Computed values

According to HSE, the •Ge≡Ge3 defect near the GeO₂/Ge(001) interface (1.5 Å into the Ge from interface 2, total charge 0, reaction: Ge-H + H′2 → Ge-H′ + HH′) (remark: one path at one site in one model; not checked against measurements) has an initial state (IS) energy with the noninteracting neutral passivated defect and H₂ gas molecule as the reference of 0.31 eV and a final-state energy relative to the isolated neutral passivated site and gas-phase H₂ of 0.32 eV.

At the HISS level, an N-Si2Ga dangling bond near the polar Al₀.₂₅Ga₀.₇₅N/Si₃N₄ interfaces (1.4 Å into the amorphous Si3N4 from interface 1, the metal face, (0001), of Al0.25Ga0.75N against Si3N4, total charge 0, reaction: N-H + H′2 → N-H′ + HH′) (remark: one path at one site in one model; not checked against measurements) shows an initial state (IS) energy with the noninteracting neutral passivated defect and H₂ gas molecule as the reference of 0.43 eV, a TS energy vs. isolated neutral passivated site + H₂(g) of 2.40 eV and a final-state energy relative to the isolated neutral passivated site and gas-phase H₂ of 0.44 eV.

At the r²SCAN level, a germanium dangling bond with two Si back-bonds and one Ge back-bond near the SiO₂/Si₀.₅Ge₀.₅(001) interface, Si₀.₅Ge₀.₅ relaxed (0.5 Å into the Si0.5Ge0.5 from interface 2, total charge 0, reaction: Ge-H + H′2 → Ge-H′ + HH′) (remark: one path at one site in one model; the same calculation in HSE06 missed its lab check) shows an initial state (IS) energy with the noninteracting neutral passivated defect and H₂ gas molecule as the reference of 0.26 eV, a TS energy vs. isolated neutral passivated site + H₂(g) of 2.42 eV and a final-state energy relative to the isolated neutral passivated site and gas-phase H₂ of 0.26 eV.